DFT results

Within r2SCAN meta-GGA, VCrB4 in Pmma is found to have a vL (polycrystal) of 10.39 km s⁻¹, a transverse sound velocity vt of the polycrystalline aggregate of 6.605 km s⁻¹ and a Debye temperature derived from elastic moduli of 1090 K.
Within r2SCAN meta-GGA, Pt4Co4Ge in I4/mmm is found to have a vL (polycrystal) of 4.540 km s⁻¹, a transverse sound velocity vt of the polycrystalline aggregate of 2.297 km s⁻¹ and a Debye temperature derived from elastic moduli of 323.3 K.
Hg4Se3S in P-43m was studied in SevenNet-0 (machine-learned potential), where its vL (polycrystal) equals 2.689 km s⁻¹, its transverse sound velocity vt of the polycrystalline aggregate equals 1.037 km s⁻¹ and its Debye temperature derived from elastic moduli equals 112.8 K.
Within PET-OMAD-S (machine-learned potential), L12 ZrIr3 in Pm-3m (at 2 GPa) is found to have a vL (polycrystal) of 5.102 km s⁻¹, a transverse sound velocity vt of the polycrystalline aggregate of 2.895 km s⁻¹ and a Debye temperature derived from elastic moduli of 387.9 K.
Within GFN1-xTB (tight binding), Rh7Cd in Fm-3m is found to have a vL (polycrystal) of 4.989 km s⁻¹, a transverse sound velocity vt of the polycrystalline aggregate of 2.721 km s⁻¹ and a Debye temperature derived from elastic moduli of 371.9 K.
Er3PbB in Pm-3m was studied in PET-OMat-S (machine-learned potential), where its vL (polycrystal) equals 3.789 km s⁻¹, its transverse sound velocity vt of the polycrystalline aggregate equals 2.392 km s⁻¹ and its Debye temperature derived from elastic moduli equals 268.9 K.
Cs3H2F in Cmcm was studied in WC, where its vL (polycrystal) equals 2.626 km s⁻¹, its transverse sound velocity vt of the polycrystalline aggregate equals 1.545 km s⁻¹ and its Debye temperature derived from elastic moduli equals 166.6 K.
TiCo4Cu in F-43m was studied in EAM (force field), where its vL (polycrystal) equals 5.537 km s⁻¹, its transverse sound velocity vt of the polycrystalline aggregate equals 2.843 km s⁻¹ and its Debye temperature derived from elastic moduli equals 407.1 K.